## zinc blende AlN with Sc on 25% of the cation sites, stress-free, one quasi-random Al36Sc12N48 cell
HSE06 on r²SCAN+rVV10 geometries results
remark: not checked against measurements
highest filled level relative to the wurtzite phase's (aligned at the anions): -0.23 eV
lowest empty level relative to the wurtzite phase's (aligned at the anions): -0.36 eV

## monoclinic gallium oxide, complex formed by oxygen-site carbon and oxygen-site nitrogen, charge +3, at a 3-fold site of O, C1 symmetry
RPBE at r²SCAN's lattice results
remark: the structure may be metastable in r2SCAN
bond length C-N (at the defect): 1.300 Å

## Ru(C6H6)(chd) adsorbed on Ru/Si-terminated CsCl-type RuSi(110), chd: 1,3-cyclohexadiene
detailed balance with unit sticking on rev-vdW-DF2 results
remark: this method missed its lab check on binding energies
log10 of the desorption rate constant in s⁻¹ (200 °C): 9.1
log10 of the desorption rate constant in s⁻¹ (300 °C): 10.6
log10 of the desorption rate constant in s⁻¹ (400 °C): 11.5

## a rearranged form of amorphous Al2O3 with OH, after replacing 5.4 OH per nm² by Cl, 1.11 nm² cell
r²SCAN+rVV10 results
remark: a rebuilt layer, which a real surface needn't reach; one patch of a glass that a learned potential made
mean Bader charge before the modification (surface Al bonded to 1 Cl of the added atoms): 2.58 e
mean Bader charge after the modification (surface Al bonded to 1 Cl of the added atoms): 2.56 e
mean length of the intact back bonds to O before the modification (surface Al bonded to 1 Cl of the added atoms): 1.831 Å
mean length of the intact back bonds to O after the modification (surface Al bonded to 1 Cl of the added atoms): 1.818 Å

## the gas-phase ion-pair formation e⁻ + ZnFBr → ZnBr⁺ + F⁻ + e⁻
ωB97M-V//ωB97X-D3(BJ) results
remark: not checked against measurements
thermochemical threshold energy at 0 K: 10.44 eV

## hcp Ru (10-11)[1-210] symmetric tilt grain boundary containing Cl, one solute atom per 0.66 nm²
DFT (r2SCAN) results
remark: not checked against measurements
free-surface segregation energy from a substitutional site in bulk Ru (negative if bound) (solute left where the cleavage finds it): -5.43 eV

## a-Si3N4 with 4.3 NH2/nm² and 4.3 NH/nm², reaction Mo(CO)6 → Mo(CO)5* + CO at a full inhibitor layer of butyltrihydroxysilane (bound by Si(nBu)(OH)3 + NH2* → SiC4H11O3* + NH3; 3.4 per nm²), 1.16 nm² cell, gas at 10 Pa
transition-state theory on HSE06-D3(BJ)//r²SCAN+rVV10 results
remark: not checked against measurements; from a constrained structure, not a true saddle; its edge-sharing tetrahedra may be unusually reactive; one patch of a glass that a learned potential made; the slab has a lower form; with estimated vibrations
log10 of the rate constant of the reaction from the adsorbed state in s⁻¹ (250 °C): -30.7

## surface reaction SiH3SiHSiH3(a) → SiH3SiH(a) + SiH3(a) on ZrSi2(021) terminated by Si (cell with c < a < b)
harmonic transition-state theory on optB88-vdW//rev-vdW-DF2 results
remark: the same calculation in rev-vdW-DF2 missed its lab check on barriers; a bond is so stretched that an adsorbate may be little more than its pieces; an earlier saddle may be higher
log10 of the backward rate constant in s⁻¹ (300 °C, per site at unit coverages): 2.2

## amorphous In-Ga-Zn-O (In:Ga:Zn = 2:2:1), O atom (bonded to 3 In and 1 Zn; 3.04 Å from the defect) at interstitial H (charge -1; as H on metal; nearest metals In at 1.9 Å, In at 2.0 Å, Ga at 2.6 Å, Ga at 3.1 Å and In at 3.1 Å)
DFT (r2SCAN) results
remark: not checked against measurements; a learned potential made the glass; usually not the lowest form at this charge; without the cell's charged background, about 0.2 eV higher per unit of positive charge; with the core hole its sign may differ
initial-state O 1s binding-energy shift (relative to its element's mean in the defect-free film): -0.08 eV
initial-state O 1s binding-energy shift (relative to the same atom without the defect): -0.11 eV

## elementary step AlH2F* → AlH2* + F* at the Al/Ni-terminated (110) surface of NiAl
r²SCAN+rVV10//rev-vdW-DF2 results
remark: the same calculation in rev-vdW-DF2 missed its lab check
activation barrier from the adsorbed reactant: 0.97 eV
energy of the transition state relative to the gas-phase reactant: -1.44 eV

## As-substituted Nb(110) (one host atom replaced in the top layer)
r²SCAN+rVV10 on rescaled rev-vdW-DF2 geometries results
remark: the same calculation in rev-vdW-DF2 missed its lab check on pure metals
substitution energy (As taken from gaseous AsH3 minus 3/2 H2, Nb returned to solid Nb): -2.84 eV
segregation energy (from the like site 4.6 Å deep, negative if this site is favored): -0.87 eV

## reaction Al(Me-amd)(CH3)* → Al(CH3)* + Me-amd* on Al-terminated RuAl(100), Me-amd: N,N'-dimethylacetamidinate
harmonic transition-state theory on r²SCAN+rVV10//rev-vdW-DF2 results
remark: the same calculation in rev-vdW-DF2 missed its lab check on barriers
log10 of the forward rate constant in s⁻¹ (200 °C): 6.2
log10 of the forward rate constant in s⁻¹ (300 °C): 7.6
log10 of the forward rate constant in s⁻¹ (400 °C): 8.6
log10 of the backward rate constant in s⁻¹ (300 °C, per site at unit coverages): 9.7

## antipolar o-HfO2 (001) film (Pbca, freestanding, 5 cation layers thick), indexed on a 10.0 × 5.2 × 5.0 Å cell, bare
r²SCAN+rVV10 results
remark: not checked against measurements; the k-mesh can miss a band edge
ionisation energy (mean of both faces): 7.08 eV
electron affinity (mean of both faces): 3.07 eV
calculated band gap (counting any surface states): 4.01 eV

## MgF2(110) facet, reaction Mg* + 2 F* + 2 NH3(g) → Mg vacancy + MgF2(NH3)2(g) at a top Mg atom (originally bonded to 5 F), 1.58 nm² cell
r²SCAN+rVV10 results
remark: not checked against measurements
overall reaction energy per atom removed: 3.90 eV

## gas-phase reaction MoO2(NMe2)2 → MoO2(NMe2) + NMe2
ωB97M(2)//PBE0-D3(BJ) results
remark: not checked against measurements
bond dissociation enthalpy at 298 K: 333.5 kJ/mol

## ScPtP (space group Pnma), r2SCAN structure, axes b < a < c
r²SCAN + SOC + Boltzmann transport with a constant relaxation time results
remark: the same calculation in r2SCAN missed its lab check on Hall coefficients for a constant mean free path; its Fermi surface is small, so slight doping could change this greatly
ordinary weak-field Hall coefficient at 295 K (negative if electron-like) (field along a): 65.4 ×10⁻¹⁰ m³/C
ordinary weak-field Hall coefficient at 295 K (negative if electron-like) (field along b): 34.9 ×10⁻¹⁰ m³/C
ordinary weak-field Hall coefficient at 295 K (negative if electron-like) (field along c): -54.5 ×10⁻¹⁰ m³/C
ordinary weak-field Hall coefficient at 295 K (negative if electron-like) (averaged over directions): 15.3 ×10⁻¹⁰ m³/C